Calculated properties

According to r²SCAN with HSE06 band edges, interstitial Cr in cubic Sc2O3 [Ia-3] (in the growth that favours it most, with chemical potentials relative to the elements of 0 eV for Cr) (remark: a lower state may be missing; an unsure finite-size correction; not checked against measurements) has a formation energy with Fermi level at valence band top (charge +5) of -7.55 eV, a formation energy with Fermi level at valence band top (charge +4) of -7.32 eV, a formation energy with Fermi level at valence band top (charge +3) of -6.89 eV and a formation energy with Fermi level in mid gap of 1.64 eV. At the HSE level, Br_Ge in diamond-cubic Ge (atoms exchanged with reservoirs of the pure elements) (remark: an unsure finite-size correction; not converged with the cell's size; not checked against measurements) shows a formation energy with Fermi level at valence band top (charge -1) of 3.61 eV. At the r²SCAN with HSE06 band edges level, Rh on Zr's site in ZrO2 [P42/nmc] (in the growth that favours it most, with chemical potentials relative to the elements of -0.32 eV for Rh and -8.6 eV for Zr) (remark: not checked against measurements) shows a formation energy with Fermi level at valence band top (charge +6) of -5.87 eV, a formation energy with Fermi level at valence band top (charge +5) of -4.70 eV, a formation energy with Fermi level at valence band top (charge +4) of -3.80 eV, a formation energy with Fermi level at valence band top (charge +3) of -2.67 eV, a formation energy with Fermi level at valence band top (charge +2) of -1.28 eV and a formation energy with Fermi level at valence band top (charge +1) of 0.13 eV. According to r²SCAN with HSE06 band edges, Ge on Al's site in zinc-blende AlP [F-43m] (in the growth that favours it most, with chemical potentials relative to the elements of -0.05 eV for Ge and -1.49 eV for Al) (remark: not checked against measurements) has a formation energy with Fermi level at valence band top (charge +1) of -1.23 eV, a formation energy with Fermi level at valence band top (charge -1) of 3.58 eV and a formation energy with Fermi level in mid gap of -0.09 eV. At the r²SCAN+rVV10 with HSE06 band edges level, Hf on W's site in 2H-WSe2 [P63/mmc] (in the growth that favours it most, with chemical potentials relative to the elements of -2.79 eV for Hf and 0 eV for W) (remark: a lower state may be missing; the defect may not keep this charge in a larger cell; not checked against measurements) shows a formation energy with Fermi level at valence band top (charge +1) of 1.97 eV. At the r²SCAN with HSE06 band edges level, Co_i in Al7ScN8 [Cm, #8] (ordered alloy, under the most favorable growth conditions for the defect, Δμ_Co = 0 eV relative to the elemental phase) (remark: a lower state may be missing; an unsure finite-size correction; not checked against measurements) shows a formation energy with Fermi level at valence band top (charge +3) of -1.97 eV. At the r²SCAN+rVV10 with HSE06 band edges level, interstitial Cr in Ge4Se3S [P-1] (an ordered alloy, in the growth that favours it most, with chemical potentials relative to the elements of -1.76 eV for Cr) (remark: a lower state may be missing; not checked against measurements) shows a formation energy with Fermi level at valence band top (charge +3) of 1.46 eV, a formation energy with Fermi level at valence band top (charge +2) of 1.53 eV, a formation energy with Fermi level at valence band top (charge +1) of 2.04 eV, a formation energy with Fermi level at valence band top (charge 0) of 3.12 eV and a formation energy with Fermi level in mid gap of 2.77 eV. According to r²SCAN with HSE06 band edges, Pd_i in sinoite (Si2ON2) (best-case growth conditions for incorporation, μ_Pd = -0.25 eV with the elemental standard state as zero) (remark: a lower state may be missing; an unsure finite-size correction; not checked against measurements) has a formation energy with Fermi level at valence band top (charge +2) of -0.03 eV, a formation energy with Fermi level at valence band top (charge -3) of 21.03 eV and a formation energy with Fermi level at valence band top (charge -4) of 27.33 eV. According to r²SCAN+rVV10 with HSE06 band edges, Si_Te in trigonal Te (under the most favourable growth conditions for the dopant, Δμ_Si = -0.24 eV and Δμ_Te = 0 eV relative to the elemental phases) (remark: an unsure finite-size correction; not checked against measurements) has a formation energy with Fermi level at valence band top (charge -2) of 1.90 eV and a formation energy with Fermi level in mid gap of 1.28 eV. At the r²SCAN with HSE06 band edges level, interstitial Ag in 3C-SiC [F-43m] (in the growth that favours it most, with chemical potentials relative to the elements of 0 eV for Ag) (remark: a lower state may be missing; not checked against measurements) shows a formation energy with Fermi level at valence band top (charge +1) of 8.39 eV and a formation energy with Fermi level in mid gap of 9.51 eV. According to r²SCAN+rVV10 with HSE06 band edges, Ta_i in tungstenite (WS2) [P63/mmc, #194] (best-case growth conditions for incorporation, μ_Ta = -1.08 eV with the elemental standard state as zero) (remark: a lower state may be missing; not checked against measurements) has a formation energy with Fermi level at valence band top (charge +3) of 3.93 eV, a formation energy with Fermi level at valence band top (charge +2) of 3.91 eV, a formation energy with Fermi level at valence band top (charge 0) of 6.21 eV, a formation energy with Fermi level at valence band top (charge -1) of 7.64 eV and a formation energy with Fermi level in mid gap of 5.49 eV. According to r²SCAN with HSE06 band edges, Mo_i in zinc-blende GaP (best-case growth conditions for incorporation, μ_Mo = -0.47 eV with the elemental standard state as zero) (remark: a lower state may be missing; the defect may not keep this charge in a larger cell; not checked against measurements) has a formation energy with Fermi level at valence band top (charge -1) of 6.72 eV. According to r²SCAN+rVV10 with HSE06 band edges, Sn on S's site in wurtzite CdS [P63mc] (in the growth that favours it most, with chemical potentials relative to the elements of 0 eV for Sn and -1.57 eV for S) (remark: an unsure finite-size correction; not checked against measurements) has a formation energy with Fermi level at valence band top (charge +3) of -0.56 eV. According to r²SCAN with HSE06 band edges, interstitial Ti in zinc-blende BP [F-43m] (in the growth that favours it most, with chemical potentials relative to the elements of -2.24 eV for Ti) (remark: a lower state may be missing; an unsure finite-size correction; not checked against measurements) has a formation energy with Fermi level at valence band top (charge +3) of 5.52 eV. According to r²SCAN with HSE06 band edges + a hydrogenic model with r²SCAN's band mass, Hf on Sr's site in cubic SrTiO3 [Pm-3m] (in the growth that favours it most, with chemical potentials relative to the elements of -2.05 eV for Hf and -2.26 eV for Sr) (remark: not checked against measurements) has a formation energy with Fermi level at valence band top (charge +1) of -1.88 eV and a formation energy with Fermi level at valence band top (charge 0) of 1.45 eV. At the r²SCAN with HSE06 band edges level, La_Si in zircon-type ZrSiO4 (under the most favourable growth conditions for the dopant, Δμ_La = -8.22 eV and Δμ_Si = -7.11 eV relative to the elemental phases) (remark: not converged with the cell's size; not checked against measurements) shows a formation energy with Fermi level at valence band top (charge +2) of 4.10 eV, a formation energy with Fermi level at valence band top (charge +1) of 4.82 eV, a formation energy with Fermi level at valence band top (charge -1) of 8.73 eV and a formation energy with Fermi level in mid gap of 5.50 eV. At the r²SCAN with HSE06 band edges level, C_Si in beta-Si3N4 [P63/m, #176] (under the most favourable growth conditions for the dopant, Δμ_C = 0 eV and Δμ_Si = -1.6 eV relative to the elemental phases) (remark: not checked against measurements) shows a formation energy with Fermi level at valence band top (charge 0) of 4.37 eV, a formation energy with Fermi level at valence band top (charge -1) of 8.59 eV, a formation energy with Fermi level at valence band top (charge -2) of 12.96 eV and a formation energy with Fermi level in mid gap of 4.37 eV. According to r²SCAN with HSE06 band edges, Sb on Si's site in Si2CN4 [Aea2] (with chemical potentials relative to the elements of 0 eV for Sb and -2.98 eV for Si) (remark: the host itself is unstable; the chemical potentials are unsure; not converged with the cell's size; not checked against measurements) has a formation energy with Fermi level at valence band top (charge +1) of 0.69 eV, a formation energy with Fermi level at valence band top (charge -1) of 4.75 eV and a formation energy with Fermi level in mid gap of 1.86 eV. According to HSE, Si_Se in wurtzite CdSe (atoms exchanged with reservoirs of the pure elements) (remark: not checked against measurements) has a formation energy with Fermi level at valence band top (charge -1) of 5.54 eV. At the r²SCAN+rVV10 with HSE06 band edges level, N_P in zinc-blende InP (under the most favourable growth conditions for the dopant, Δμ_N = -1.03 eV and Δμ_P = -0.71 eV relative to the elemental phases) (remark: not checked against measurements) shows a formation energy with Fermi level at valence band top (charge 0) of 1.63 eV, a formation energy with Fermi level at valence band top (charge -1) of 3.38 eV, a formation energy with Fermi level at valence band top (charge -2) of 5.41 eV and a formation energy with Fermi level in mid gap of 1.63 eV. According to r²SCAN+rVV10 with HSE06 band edges, Zn_Ga in zinc-blende GaSb [F-43m, #216] (under the most favourable growth conditions for the dopant, Δμ_Zn = 0 eV and Δμ_Ga = -0.3 eV relative to the elemental phases) (remark: an unsure finite-size correction; not checked against measurements) has a formation energy with Fermi level at valence band top (charge -1) of 0.31 eV and a formation energy with Fermi level in mid gap of -0.13 eV. At the r²SCAN with HSE06 band edges level, S on F's site in rutile MgF2 [P42/mnm] (in the growth that favours it most, with chemical potentials relative to the elements of 0 eV for S and -4.09 eV for F) (remark: a lower state may be missing; an unsure finite-size correction; not checked against measurements) shows a formation energy with Fermi level at valence band top (charge +5) of -5.37 eV. According to r²SCAN with HSE06 band edges + a polaron self-interaction correction, Ca_Ga in β-Ga2O3 (4i site, CN = 6 (O), d_avg = 2.00 Å, optimal growth limit for incorporation, with μ_Ca − μ_Ca(elemental) = -5.67 eV and μ_Ga − μ_Ga(elemental) = -3.57 eV) (remark: not checked against measurements) has a formation energy with Fermi level at valence band top (charge 0) of 2.62 eV. According to HSE, Ru_i in 2H-MoSe2 [P63/mmc, #194] (atoms exchanged with reservoirs of the pure elements) (remark: a lower state may be missing; a hybrid suits this metal reservoir poorly; not checked against measurements) has a formation energy with Fermi level at valence band top (charge -2) of 5.26 eV.